DFT results

H as an interstitial at the interface of MoSi2(110) on Si(111), 1.95×10¹⁴ per cm² by r2SCAN (remark: an idealized interface; this method failed its lab check) => electron barrier height 0.13 eV, hole Schottky barrier height 0.65 eV
zinc-blende BeTe(110)/cubic InP(110) by r²SCAN+rVV10 => valence band step from InP to BeTe 0.12 eV